First-principles data

amorphous oxide with a metal composition of In:Ga:Zn = 2:1:1, O atom (bonded to 2 In and 1 Ga; 2.65 Å from the defect) at interstitial H (charge -1; as H on metal; nearest metals Zn at 1.6 Å, In at 2.1 Å, Ga at 2.7 Å, Zn at 2.8 Å and In at 3.2 Å) / HSE06 on r2SCAN geometries (remark: such values missed their lab check; a learned potential made the glass; usually not the lowest form at this charge) / ¹⁷O quadrupolar coupling constant C_Q: 4.15 MHz
a-GaZnO (Ga:Zn = 2:1), O atom (bonded to 2 Ga and 1 Zn; 3.26 Å from the defect) at interstitial H (charge -1; as a hydroxyl; nearest metals Zn at 2.4 Å, Zn at 2.5 Å, Zn at 2.6 Å, Zn at 2.8 Å and Ga at 2.8 Å) / HSE06 on r2SCAN geometries (remark: such values missed their lab check; a learned potential made the glass; metals trap two of the electrons, and in HSE06 such forms are almost never as stable as charge +1; includes a lasting rearrangement of the glass) / ¹⁷O quadrupolar coupling constant C_Q: 5.98 MHz
In₂O₃ in the amorphous state, O atom (bonded to 3 In; 2.41 Å from the defect) at an O vacancy (charge +2; the missing O was bonded to 4 In; nearest metals In at 2.1 Å, In at 2.2 Å, In at 2.3 Å, In at 2.7 Å and In at 3.5 Å) / LAK on r2SCAN geometries (remark: such values missed their lab check; a learned potential made the glass; the structure isn't a minimum in HSE06; includes a lasting rearrangement of the glass) / ¹⁷O quadrupolar coupling constant C_Q: 4.79 MHz
Ga₂O₃ in the amorphous state, O atom (bonded to 3 Ga at 1.81 to 1.97 Å), no defects, quench #3 / LAK on r2SCAN geometries (remark: such values missed their lab check; a learned potential made the glass) / ¹⁷O quadrupolar coupling constant C_Q: 4.95 MHz